{"compound": "PtTa₂", "space_group": "P4/nmm, no. 129", "method": "HSE06", "volume [Å³ per atom]": 17.1}
{"compound": "HfSeH₂", "space_group": "R3m, no. 160", "method": "MACE-MPA-0 (machine-learned potential)", "remark": "without LO-TO splitting", "highest zone-center phonon [cm⁻¹]": 1225}
{"compound": "MgAgRbCl₄", "space_group": "I4mm, no. 107", "system": "lattice fixed to that of RbKMgCl₄", "method": "HSE06", "theoretical smallest direct gap [eV]": 4.511}
{"compound": "B1 TiC", "system": "uniaxial strain ε = +1% along [111]", "method": "r²SCAN", "lattice constant a [Å]": 4.336, "density [g/cm³]": 4.879, "mean distance to the nearest neighbour [Å]": 2.168, "shortest distance from C to its first shell of neighbours [Å]": 2.168, "longest distance from C to its first shell of neighbours [Å]": 2.168, "mean transverse strain [%]": -0.217, "experiment": "unstrained TiC (Fm-3m): a = 4.32 Å, density = 4.94 g/cm³ (theoretical density)"}